Q: What does r2SCAN give for AlTiZr2 (P4/mmm)?
A: The in-plane ρλ product is 8.089 10⁻¹⁶ Ω m² and the product of resistivity and electron mean free path along the c direction is 13.95 10⁻¹⁶ Ω m².

Experiment gives GeP (C2/m) a formation enthalpy of -21 kJ/mol (298.15 K).
Q: What does RPA@r²SCAN give for germanium phosphide (GeP) (P-6m2) (remark: doubtful: it includes the strain energy of another functional's geometry)?
A: The formation energy per atom is 0.4 eV per atom.

Task: estimate the PBEsol result for Cu2Ge2Zr (I4/mmm).
Answer: calculated energy gap 0.0 eV

Task: estimate the MACE-MPA-0 (machine-learned potential) result for Ge2SSe3Sn2 (R3m).
Answer: atomic volume 25 Å3/atom

Task: estimate the EV93 result for Br3In2Na (Immm).
Answer: average ε_∞ 4.539 and polarization-averaged long-wavelength refractive index 2.131

Task: estimate the PBEsol result for Al3PAs2 (P63mc) (-2% uniaxial strain along [1-100]).
Answer: calculated energy gap 1.3 eV

Q: What does r2SCAN give for As2Ba2CuLi (P-6m2)?
A: The atomic volume is 26 Å3/atom.

Task: estimate the SevenNet-0 (machine-learned potential) result for GeNiPtSi (Pmc21).
Answer: atomic volume 14 Å3/atom